amorphous InZnO_x (In/Zn = 1/1), nearest metal to an H on metal at an O vacancy holding one H (charge -1; with two electrons trapped on metals)
functional: LAK on r2SCAN geometries
remark: such values missed their lab check, which had only other elements; a learned potential made the glass; most sites may ionize in a larger cell; some sites aren't minima in HSE06; most sites are probably less stable than at charge +1
unsigned ¹¹⁵In QCC (C_Q), avg. of 5 In sites: 251 MHz
magnitude of the ¹¹⁵In NQCC C_Q, lowest of 5 In-occupied sites: 132 MHz
upper end of the range of ¹¹⁵In C_Q magnitudes at 5 indium sites: 490 MHz
¹¹⁵In C_Q magnitude std. dev. (1σ, 5 In sites): 141 MHz

amorphous indium gallium zinc oxide with an atomic ratio of In:Ga:Zn = 3:1:2, metal with a share of the trapped electrons at an O vacancy holding one H (charge -1; with two electrons trapped on metals)
functional: HSE06 on r2SCAN geometries
remark: such values missed their lab check, which had only other elements; a learned potential made the glass; most sites may ionize in a larger cell; some sites aren't minima in HSE06; some sites include a lasting rearrangement of the glass; most sites are probably less stable than at charge +1
site-averaged ¹¹⁵In quadrupolar coupling magnitude abs(C_Q) over 4 sites bonded to 4 O and 1 H: 282 MHz
mean magnitude of the ¹¹⁵In quadrupolar coupling constant C_Q over the 7 sites coordinated by 5 O: 255 MHz

a-In2O3, metal with a share of the trapped electrons at interstitial H (charge -1; with two electrons trapped on metals)
functional: r2SCAN
remark: such values missed their lab check, which had only other elements; a learned potential made the glass; most sites may ionize in a larger cell; some sites aren't minima in HSE06; most sites include a lasting rearrangement of the glass; most sites are probably less stable than at charge +1
mean magnitude of the ¹¹⁵In quadrupolar coupling constant C_Q over the 12 sites coordinated by 5 O: 182 MHz

amorphous InGaO_x (In/Ga = 3/1), metal with a share of the trapped electrons at an O vacancy holding one H (charge -1; with two electrons trapped on metals)
functional: HSE06 on r2SCAN geometries
remark: such values missed their lab check, which had only other elements; a learned potential made the glass; most sites may ionize in a larger cell; some sites aren't minima in HSE06; some sites include a lasting rearrangement of the glass; most sites are probably less stable than at charge +1
unsigned ¹¹⁵In QCC (C_Q), avg. of 25 In sites: 266 MHz
magnitude of the ¹¹⁵In NQCC C_Q, lowest of 25 In-occupied sites: 87 MHz
upper end of the range of ¹¹⁵In C_Q magnitudes at 25 indium sites: 524 MHz
¹¹⁵In C_Q magnitude std. dev. (1σ, 25 In sites): 108 MHz
mean magnitude of the ¹¹⁵In quadrupolar coupling constant C_Q over the 3 sites coordinated by 3 O: 357 MHz
mean magnitude of the ¹¹⁵In quadrupolar coupling constant C_Q over the 14 sites coordinated by 4 O: 270 MHz

amorphous indium gallium zinc oxide with an atomic ratio of In:Ga:Zn = 2:1:3, metal with a share of the trapped electrons at an O vacancy holding one H (charge -1; with two electrons trapped on metals)
functional: r2SCAN
remark: such values missed their lab check, which had only other elements; a learned potential made the glass; most sites may ionize in a larger cell; some sites aren't minima in HSE06; some sites include a lasting rearrangement of the glass; most sites are probably less stable than at charge +1
mean magnitude of the ¹¹⁵In quadrupolar coupling constant C_Q over the 4 sites coordinated by 5 O: 285 MHz

amorphous indium gallium zinc oxide with an atomic ratio of In:Ga:Zn = 5:1:6, metal with a share of the trapped electrons at an O vacancy (charge 0)
functional: r2SCAN
remark: such values missed their lab check, which had only other elements; a learned potential made the glass; some sites may ionize in a larger cell; some sites include a lasting rearrangement of the glass
unsigned ¹¹⁵In QCC (C_Q), avg. of 26 In sites: 242 MHz
magnitude of the ¹¹⁵In NQCC C_Q, lowest of 26 In-occupied sites: 79 MHz
upper end of the range of ¹¹⁵In C_Q magnitudes at 26 indium sites: 377 MHz
¹¹⁵In C_Q magnitude std. dev. (1σ, 26 In sites): 76 MHz
mean magnitude of the ¹¹⁵In quadrupolar coupling constant C_Q over the 14 sites coordinated by 3 O: 262 MHz
mean magnitude of the ¹¹⁵In quadrupolar coupling constant C_Q over the 9 sites coordinated by 4 O: 223 MHz

amorphous InGaO_x (In/Ga = 1/2), metal atom (of those within 4 Å) whose 1s level changes most at interstitial H (charge +1)
functional: HSE06 on r2SCAN geometries
remark: such values missed their lab check, which had only other elements; a learned potential made the glass; some sites aren't minima in HSE06; some sites include a lasting rearrangement of the glass
unsigned ¹¹⁵In QCC (C_Q), avg. of 11 In sites: 253 MHz
magnitude of the ¹¹⁵In NQCC C_Q, lowest of 11 In-occupied sites: 154 MHz
upper end of the range of ¹¹⁵In C_Q magnitudes at 11 indium sites: 445 MHz
¹¹⁵In C_Q magnitude std. dev. (1σ, 11 In sites): 90 MHz
mean magnitude of the ¹¹⁵In quadrupolar coupling constant C_Q over the 3 sites coordinated by 5 O: 218 MHz
mean magnitude of the ¹¹⁵In quadrupolar coupling constant C_Q over the 7 sites coordinated by 6 O: 264 MHz